{"formula": "LaIrPdAs2", "sg": "P4/nmm", "case": "Zr substituting for La, 1 in 8", "xc": "PBEsol", "energy of substitution [eV]": 2.21}
{"formula": "vacancy-ordered double perovskite Rb2HfCl6", "sg": "Fm-3m", "case": "Te substituting for Hf, 1 in 4", "xc": "BLYP", "remark": "doubtful: it includes the strain energy of another functional's geometry", "energy of substitution [eV]": 7.45}
{"formula": "In6AlSb7", "sg": "I-4m2", "case": "Ge_In defect (site 1 of 3), 1/12 substitution", "xc": "r2SCAN", "energy of substitution [eV]": 1.29}
{"formula": "Pd2Ge", "sg": "P31m", "case": "Ag_Ge defect (site 2 of 2), 1/9 substitution", "xc": "r2SCAN", "remark": "doubtful", "energy of substitution [eV]": 1.60}
{"formula": "Ti3TaAl2N2", "sg": "P3m1", "case": "S substituting for N (next to 3 Ta and 3 Ti), 1 in 8", "xc": "r2SCAN", "energy of substitution [eV]": 3.12}
{"formula": "Ag2HgGeTe4", "sg": "I-4", "case": "Al_Hg defect, 1/4 substitution", "xc": "PET-MAD-S 1.6 (machine-learned potential)", "energy of substitution [eV]": -0.86}
{"formula": "Cu2ZnSiS2Te2", "sg": "C2", "case": "Sb_Te defect, 1/8 substitution", "xc": "HSE06", "energy of substitution [eV]": 1.41}
{"formula": "Sc5As2Se2", "sg": "Cmce", "case": "Y_Sc defect (next to 4 As and 2 Se), 1/20 substitution", "xc": "PBEsol", "energy of substitution [eV]": 0.49}
{"formula": "ordered Hg0.6Zn0.4Te", "sg": "C2", "case": "Cd_Hg defect (site 2 of 2), 1/9 substitution", "xc": "r2SCAN", "energy of substitution [eV]": -0.73}
{"formula": "Hf3Fe2In3", "sg": "P31m", "case": "Cd_In defect, 1/9 substitution", "xc": "HSE06", "energy of substitution [eV]": 0.47}
{"formula": "MgZn2S3", "sg": "Cm", "case": "In_Zn defect, 1/10 substitution", "xc": "LDA", "remark": "doubtful: it includes the strain energy of another functional's geometry", "energy of substitution [eV]": 1.76}
{"formula": "La4HfAs5", "sg": "I4", "case": "P_As defect (next to 2 Hf and 4 La), 1/15 substitution", "xc": "PET-MAD-S 1.6 (machine-learned potential)", "energy of substitution [eV]": -0.12}
{"formula": "Rb2MgCdF6", "sg": "P4/mmm", "case": "Br_F defect (next to 2 Cd), 1/18 substitution", "xc": "SevenNet-l3i5+D3(BJ) (machine-learned potential)", "energy of substitution [eV]": 3.09}
{"formula": "AlB2P3", "sg": "P6_3mc", "case": "Ga_B defect (site 2 of 2), 1/16 substitution", "xc": "LDA", "remark": "doubtful: it includes the strain energy of another functional's geometry", "energy of substitution [eV]": 0.45}
{"formula": "Nb2TiC3", "sg": "C2/m", "case": "N_C defect (site 1 of 2), 1/18 substitution", "xc": "PBEsol", "energy of substitution [eV]": -1.54}
{"formula": "modified spinel zinc silicate", "case": "In_Zn defect (site 2 of 3), 1/8 substitution", "xc": "r2SCAN", "energy of substitution [eV]": 2.23}
{"formula": "CaLa2Pd3", "sg": "P4/mmm", "case": "Sr substituting for La, 1 in 8", "xc": "PBEsol", "energy of substitution [eV]": 0.25}
{"formula": "Cu3NbS3Se", "sg": "R3m", "case": "Mg_Cu defect, 1/12 substitution", "xc": "TM", "remark": "doubtful: it includes the strain energy of another functional's geometry", "energy of substitution [eV]": -0.20}
{"formula": "Ge3Si7C2", "sg": "Cm", "case": "N substituting for C (next to 2 Ge and 2 Si), 1 in 6", "xc": "HSE06", "remark": "doubtful: it includes the strain energy of another functional's geometry", "energy of substitution [eV]": -0.17}
{"formula": "CsCdZn3As3", "sg": "Pmm2", "case": "Ga substituting for Zn (site 2 of 3), 1 in 12", "xc": "HSE06", "remark": "doubtful: it includes the strain energy of another functional's geometry", "energy of substitution [eV]": 0.54}
{"formula": "Ga6PAs5", "sg": "Pm", "case": "Sn_Ga defect (site 3 of 6), 1/12 substitution", "xc": "LDA", "remark": "doubtful: it includes the strain energy of another functional's geometry", "energy of substitution [eV]": 1.38}
{"formula": "La2RuNi3As4", "sg": "C222", "case": "P substituting for As (site 2 of 3), 1 in 12", "xc": "r2SCAN", "energy of substitution [eV]": -0.37}
{"formula": "PdNiIn4", "sg": "Fmmm", "case": "Zn_In defect, 1/16 substitution", "xc": "HSE06", "energy of substitution [eV]": 0.16}
{"formula": "ordered PbSe0.75Te0.25", "sg": "P4/mmm", "case": "P_Te defect, 1/4 substitution", "xc": "HSE06", "remark": "doubtful: it includes the strain energy of another functional's geometry", "energy of substitution [eV]": 1.56}